Relaxed structures from a DFT study of SiH2(NHtBu)2 adsorbed on bare hexagonal La2O3(0001)

They can include metastable forms and reference structures, such as a clean host or a free molecule. Learned potentials proposed many of the starting structures, and made any amorphous part.

A slab (C8H22La36N2O54Si), relaxed in r2SCAN+rVV10 with the first 45 atoms held:
123
Lattice="11.7859 0 0 -5.893 10.2069 0 0 0 34" pbc="T T F"
O 1.963 1.134 5
O 5.891 1.134 5
O 9.82 1.134 5
O -0.001 4.536 5
O 3.927 4.536 5
O 7.856 4.536 5
O -1.966 7.938 5
O 1.963 7.938 5
O 5.891 7.938 5
La -0.001 2.267 5.603
La 3.928 2.267 5.603
La 7.856 2.267 5.603
La -1.965 5.67 5.603
La 1.963 5.67 5.603
La 5.892 5.67 5.603
La -3.93 9.072 5.603
La -0.001 9.072 5.603
La 3.928 9.072 5.603
O 3.926 0 7.106
O 7.855 0 7.106
O 11.784 0 7.106
O 1.962 3.402 7.106
O 5.891 3.402 7.106
O 9.819 3.402 7.106
O -0.002 6.805 7.106
O 3.926 6.805 7.106
O 7.855 6.805 7.106
La 1.96 1.131 8.585
La 5.888 1.131 8.585
La 9.817 1.131 8.585
La -0.005 4.533 8.585
La 3.924 4.533 8.585
La 7.853 4.533 8.585
La -1.969 7.936 8.585
La 1.96 7.936 8.585
La 5.888 7.936 8.585
O -0.004 2.265 9.241
O 3.924 2.265 9.241
O 7.853 2.265 9.241
O -1.968 5.668 9.241
O 1.96 5.668 9.241
O 5.889 5.668 9.241
O -3.933 9.07 9.241
O -0.004 9.07 9.241
O 3.924 9.07 9.241
O 1.991 1.142 10.996
O 5.866 1.152 11.013
O -0.025 4.546 11.012
O 3.919 4.49 10.992
O 7.882 4.538 11.037
O -1.962 7.921 11.039
O 9.817 1.095 11.057
O 1.971 7.951 11.072
O 5.862 7.968 11.067
La 0.014 2.261 11.693
La 3.917 2.264 11.694
La 7.85 2.258 11.687
La 1.98 5.641 11.663
La -1.966 5.664 11.665
La 5.87 5.662 11.691
La -3.929 9.092 11.681
La -0.009 9.103 11.668
La 3.914 9.067 11.738
O 7.709 0.107 13.122
O 3.901 6.562 13.098
O 0.198 0.141 13.209
O -1.867 3.318 13.23
O 1.84 3.417 13.191
O 5.941 3.476 13.151
O 0.034 6.786 13.197
O 7.789 6.832 13.191
O -1.989 10.168 13.161
La 5.917 1.127 14.647
La 0.005 4.606 14.642
La -1.933 7.926 14.638
La 1.883 7.879 14.584
La 2.002 1.059 14.731
La 9.778 1.124 14.71
La 3.934 4.59 14.685
La 7.822 4.553 14.67
La 5.987 7.97 14.711
O 3.878 9.007 14.732
O 3.953 2.279 15.132
O -1.98 5.667 15.231
O 7.833 2.296 15.276
O 1.958 5.691 15.328
O 5.896 5.715 15.347
O -3.815 8.993 15.337
O 0.008 9.07 15.279
O -0.012 2.457 15.667
H -0.06 0.212 16.127
H 1.985 9.811 17.031
Si -0.018 1.609 17.117
H 4.234 8.687 17.079
N 10.04 1.192 17.429
H 3.41 2.905 17.375
H -4.242 10.146 17.364
H 4.183 0.563 17.468
N 1.55 0.932 17.553
H 9.57 2.052 17.711
H 0.041 2.796 18.064
C 4.378 9.021 18.11
C 2.152 10.143 18.06
H 7.5 0.876 18.19
C 9.536 0.133 18.338
H 5.448 9.122 18.307
C 2.935 2.823 18.356
H 2.076 3.493 18.396
C 3.746 0.472 18.467
C 2.515 1.371 18.591
H -2.409 9.629 18.628
H 1.716 9.397 18.729
H 3.978 8.259 18.782
H 3.653 3.133 19.119
H 4.506 0.749 19.201
C 9.725 0.565 19.796
H 10.784 0.702 20.02
C 1.911 1.224 19.99
H 9.212 1.512 19.986
H 1.043 1.877 20.094
H 1.593 0.192 20.162
H 3.428 10.024 20.482
H 2.637 1.492 20.762

A slab (C8H22La36N2O54Si), relaxed in r2SCAN+rVV10 with the first 45 atoms held:
123
Lattice="11.7859 0 0 -5.893 10.2069 0 0 0 34" pbc="T T F"
O 1.963 1.134 5
O 5.891 1.134 5
O 9.82 1.134 5
O -0.001 4.536 5
O 3.927 4.536 5
O 7.856 4.536 5
O -1.966 7.938 5
O 1.963 7.938 5
O 5.891 7.938 5
La -0.001 2.267 5.603
La 3.928 2.267 5.603
La 7.856 2.267 5.603
La -1.965 5.67 5.603
La 1.963 5.67 5.603
La 5.892 5.67 5.603
La -3.93 9.072 5.603
La -0.001 9.072 5.603
La 3.928 9.072 5.603
O 3.926 0 7.106
O 7.855 0 7.106
O 11.784 0 7.106
O 1.962 3.402 7.106
O 5.891 3.402 7.106
O 9.819 3.402 7.106
O -0.002 6.805 7.106
O 3.926 6.805 7.106
O 7.855 6.805 7.106
La 1.96 1.131 8.585
La 5.888 1.131 8.585
La 9.817 1.131 8.585
La -0.005 4.533 8.585
La 3.924 4.533 8.585
La 7.853 4.533 8.585
La -1.969 7.936 8.585
La 1.96 7.936 8.585
La 5.888 7.936 8.585
O -0.004 2.265 9.241
O 3.924 2.265 9.241
O 7.853 2.265 9.241
O -1.968 5.668 9.241
O 1.96 5.668 9.241
O 5.889 5.668 9.241
O -3.933 9.07 9.241
O -0.004 9.07 9.241
O 3.924 9.07 9.241
O 1.966 1.129 11.014
O 5.886 1.131 11.02
O 9.819 1.129 11.032
O -0.007 4.534 11.038
O 3.918 4.523 11.007
O 7.865 4.527 11.021
O -1.969 7.938 11.041
O 5.885 7.948 11
O 1.959 7.942 11.083
La 0.007 2.257 11.714
La 3.914 2.273 11.674
La 7.857 2.268 11.678
La 1.973 5.641 11.691
La -1.974 5.66 11.686
La 5.886 5.673 11.68
La -3.956 9.073 11.675
La -0.017 9.085 11.661
La 3.955 9.074 11.691
O 0.036 0.001 13.13
O 1.989 3.369 13.144
O 4.007 6.749 13.104
O 7.779 6.799 13.141
O 3.923 0.019 13.185
O 7.822 0.076 13.186
O 5.896 3.412 13.181
O 9.814 3.386 13.214
O -0.046 6.789 13.18
La 1.925 7.954 14.544
La -1.96 7.956 14.625
La 2.07 1.067 14.676
La 5.893 1.137 14.668
La 9.71 1.097 14.715
La 3.932 4.527 14.669
La 7.835 4.525 14.689
La -0.041 4.649 14.724
La 5.907 7.901 14.653
O 1.978 5.724 15.124
O 3.881 9.034 15.098
O -2.019 5.729 15.207
O -3.912 9.034 15.239
O 0.044 2.244 15.259
O 3.953 2.267 15.299
O 7.816 2.265 15.333
O 5.883 5.659 15.318
O 0.004 9.069 15.263
H -1.117 3.485 16.834
Si -0.001 2.359 16.957
H 0.571 6.194 17.031
H 1.144 1.272 17.071
H 4.893 8.733 17.102
N 10.505 1.256 17.536
H -5.313 9.453 17.54
N 1.118 3.536 17.642
H -0.918 5.439 17.666
H 9.698 1.813 17.801
H 2.013 3.101 17.836
H 2.78 5.614 17.855
C 0.079 5.796 17.924
C 5.493 9.154 17.913
H 2.792 9.561 17.916
C 10.618 0.13 18.505
C 0.946 4.699 18.543
H -0.029 6.626 18.626
H 5.632 8.384 18.676
C 2.338 5.28 18.798
C 3.303 9.877 18.829
H 8.618 0.478 19.287
H 2.997 4.534 19.252
H 2.283 6.137 19.474
H 3.319 9.036 19.525
H 0.544 0.932 19.564
H -0.681 3.853 19.69
C 11.314 0.599 19.786
C 0.318 4.256 19.869
H 10.772 1.434 20.235
H 0.92 3.474 20.337
H 5.477 9.998 20.52
H 0.231 5.093 20.567

A slab (C8H22La36N2O54Si), relaxed in r2SCAN+rVV10 with the first 45 atoms held:
123
Lattice="11.7859 0 0 -5.893 10.2069 0 0 0 34" pbc="T T F"
O 1.963 1.134 5
O 5.891 1.134 5
O 9.82 1.134 5
O -0.001 4.536 5
O 3.927 4.536 5
O 7.856 4.536 5
O -1.966 7.938 5
O 1.963 7.938 5
O 5.891 7.938 5
La -0.001 2.267 5.603
La 3.928 2.267 5.603
La 7.856 2.267 5.603
La -1.965 5.67 5.603
La 1.963 5.67 5.603
La 5.892 5.67 5.603
La -3.93 9.072 5.603
La -0.001 9.072 5.603
La 3.928 9.072 5.603
O 3.926 0 7.106
O 7.855 0 7.106
O 11.784 0 7.106
O 1.962 3.402 7.106
O 5.891 3.402 7.106
O 9.819 3.402 7.106
O -0.002 6.805 7.106
O 3.926 6.805 7.106
O 7.855 6.805 7.106
La 1.96 1.131 8.585
La 5.888 1.131 8.585
La 9.817 1.131 8.585
La -0.005 4.533 8.585
La 3.924 4.533 8.585
La 7.853 4.533 8.585
La -1.969 7.936 8.585
La 1.96 7.936 8.585
La 5.888 7.936 8.585
O -0.004 2.265 9.241
O 3.924 2.265 9.241
O 7.853 2.265 9.241
O -1.968 5.668 9.241
O 1.96 5.668 9.241
O 5.889 5.668 9.241
O -3.933 9.07 9.241
O -0.004 9.07 9.241
O 3.924 9.07 9.241
O 1.964 1.135 11.037
O 9.819 1.125 11.036
O -0.008 4.54 11.009
O 3.916 4.519 11.006
O 7.868 4.536 11.004
O -1.967 7.931 11.019
O 1.959 7.936 11.043
O 5.886 7.95 11.025
O 5.882 1.128 11.078
La -0.005 2.281 11.713
La 3.909 2.285 11.694
La 7.87 2.291 11.69
La 1.964 5.645 11.675
La -1.969 5.653 11.676
La 5.889 5.66 11.68
La -3.934 9.07 11.678
La -0.013 9.054 11.662
La 3.932 9.069 11.686
O -1.958 3.431 13.143
O 1.911 3.441 13.138
O 5.92 3.495 13.103
O 3.957 6.725 13.143
O 0.007 0.011 13.218
O -0.012 6.786 13.188
O 7.834 6.803 13.177
O -2.013 10.126 13.178
O 1.987 10.188 13.183
La 5.903 1.094 14.552
La 3.943 4.576 14.649
La 1.934 7.926 14.626
La 9.74 1.034 14.725
La 2.038 1.058 14.7
La 7.855 4.538 14.67
La 0.001 4.653 14.694
La -1.972 7.938 14.667
La 5.911 7.921 14.687
O 3.977 2.251 15.058
O 7.807 2.254 15.155
O 3.897 8.986 15.192
O -0.024 2.315 15.283
O -1.983 5.691 15.291
O 1.982 5.702 15.261
O 5.899 5.667 15.317
O -3.912 9.039 15.325
O -0.006 9.079 15.265
H 11.296 0.658 16.823
Si -0.06 2.185 16.982
H 8.09 0.909 17.083
H 3.75 3.264 17.077
H 0.308 3.717 17.112
N 1.556 1.601 17.489
H 2.335 4.222 17.609
H 3.556 10.052 17.553
H 1.473 0.616 17.725
H 4.13 0.99 17.732
N 10.203 2.531 17.785
C 8.694 0.542 17.919
C 3.104 3.516 17.922
H -1.648 3.509 18.042
H 7.618 3.007 18.252
C 2.502 2.217 18.46
H 2.134 10.199 18.587
C 3.636 1.214 18.682
C 9.316 1.729 18.658
H 3.716 3.987 18.694
H 3.256 0.278 19.101
C 8.184 2.648 19.116
H 4.38 1.617 19.372
H 10.899 0.554 19.551
H 0.982 3.212 19.64
H 8.577 3.513 19.658
H 7.499 2.117 19.78
C 1.793 2.496 19.788
C 10.087 1.21 19.876
H 1.366 1.577 20.196
H 10.523 2.039 20.437
H 9.435 0.641 20.545
H 2.488 2.909 20.524

A slab (C8H22La36N2O54Si), relaxed in r2SCAN+rVV10 with the first 45 atoms held:
123
Lattice="11.7859 0 0 -5.893 10.2069 0 0 0 34" pbc="T T F"
O 1.963 1.134 5
O 5.891 1.134 5
O 9.82 1.134 5
O -0.001 4.536 5
O 3.927 4.536 5
O 7.856 4.536 5
O -1.966 7.938 5
O 1.963 7.938 5
O 5.891 7.938 5
La -0.001 2.267 5.603
La 3.928 2.267 5.603
La 7.856 2.267 5.603
La -1.965 5.67 5.603
La 1.963 5.67 5.603
La 5.892 5.67 5.603
La -3.93 9.072 5.603
La -0.001 9.072 5.603
La 3.928 9.072 5.603
O 3.926 0 7.106
O 7.855 0 7.106
O 11.784 0 7.106
O 1.962 3.402 7.106
O 5.891 3.402 7.106
O 9.819 3.402 7.106
O -0.002 6.805 7.106
O 3.926 6.805 7.106
O 7.855 6.805 7.106
La 1.96 1.131 8.585
La 5.888 1.131 8.585
La 9.817 1.131 8.585
La -0.005 4.533 8.585
La 3.924 4.533 8.585
La 7.853 4.533 8.585
La -1.969 7.936 8.585
La 1.96 7.936 8.585
La 5.888 7.936 8.585
O -0.004 2.265 9.241
O 3.924 2.265 9.241
O 7.853 2.265 9.241
O -1.968 5.668 9.241
O 1.96 5.668 9.241
O 5.889 5.668 9.241
O -3.933 9.07 9.241
O -0.004 9.07 9.241
O 3.924 9.07 9.241
O 5.912 1.148 10.992
O 9.792 1.137 10.982
O 7.863 4.494 10.977
O -0.003 4.561 11.032
O 1.972 7.928 11.022
O 1.972 1.099 11.08
O 3.879 4.524 11.067
O -1.977 7.935 11.105
O 5.903 7.97 11.059
La 3.945 2.24 11.693
La -0.024 2.27 11.701
La 7.86 2.269 11.667
La -2.007 5.634 11.694
La 1.938 5.68 11.687
La 5.904 5.656 11.677
La -3.934 9.055 11.748
La 0.018 9.098 11.666
La 3.925 9.096 11.667
O 7.767 6.546 13.042
O 4.156 0.087 13.129
O 11.587 0.191 13.195
O 9.851 3.325 13.178
O 5.887 3.436 13.163
O 0.049 6.865 13.212
O 3.977 6.868 13.211
O 2.002 10.193 13.196
O 1.831 3.335 13.292
La -1.837 7.941 14.529
O -3.897 9.006 14.54
La 9.733 1.106 14.642
La 5.809 7.896 14.641
La 1.972 1.114 14.693
La 5.878 1.126 14.69
La 3.923 4.519 14.675
La 7.805 4.547 14.66
La 1.984 7.957 14.704
La -0.001 4.621 14.768
O -2.004 5.732 15.125
O 3.923 2.261 15.253
O 7.826 2.276 15.261
O 2.011 5.701 15.274
O 5.855 5.673 15.331
O 0.018 9.07 15.339
O 3.93 9.077 15.366
O -0.095 2.298 15.605
H -4.215 8.04 16.862
H -2.508 9.78 16.913
H 5.799 10.158 16.863
N 0.803 0.423 17.005
Si 0.333 2.296 17.237
H -2.59 4.8 17.219
H -1.014 6.636 17.332
N 0.058 4.167 17.421
H 1.809 2.544 17.474
H 0.978 4.577 17.571
H 6.078 8.143 17.846
C -4.633 8.358 17.824
C -2.864 10.104 17.9
H 3.269 0.956 18.007
C -4.367 9.852 18.04
H -0.762 1.947 18.198
H 9.366 3.314 18.187
C -2.284 4.395 18.186
C -0.701 6.308 18.327
C -0.827 4.786 18.438
H 0.332 6.628 18.489
H -4.16 7.749 18.598
H -2.3 9.539 18.646
H 8.857 4.822 18.958
H -1.33 6.81 19.068
C 1.08 0.021 19.459
H 5.9 10.07 19.581
H 1.29 1.074 19.667
C -0.411 4.361 19.854
H -0.521 3.283 19.985
H 0.635 4.624 20.035
H -4.287 9.627 20.205
H -1.022 4.86 20.61

The free adsorbate (C8H22N2Si), relaxed in r2SCAN+rVV10:
33
C8H22N2Si
Si -0.358 0.964 -1.264
H -0.405 2.453 -1.216
H -0.687 0.49 -2.639
C 3.07 -0.608 0.237
C 2.237 0.644 -0.043
C 3.145 1.756 -0.582
C 1.571 1.111 1.249
N 1.206 0.305 -1.032
H 3.864 -0.396 0.957
H 2.439 -1.404 0.636
H 3.538 -0.971 -0.682
H 2.559 2.653 -0.793
H 3.928 2.013 0.135
H 3.625 1.438 -1.511
H 2.333 1.349 1.993
H 0.914 0.338 1.649
H 0.973 2.01 1.083
H 1.602 -0.142 -1.847
C -3.512 -0.8 -0.632
C -2.203 -0.737 0.164
C -1.294 -1.889 -0.258
C -2.505 -0.847 1.659
N -1.522 0.541 -0.081
H -4.172 0.022 -0.345
H -3.309 -0.716 -1.701
H -4.041 -1.739 -0.452
H -1.065 -1.842 -1.325
H -0.352 -1.861 0.29
H -1.79 -2.842 -0.064
H -3.137 -0.017 1.985
H -1.58 -0.818 2.237
H -3.031 -1.778 1.885
H -2.038 1.32 0.304
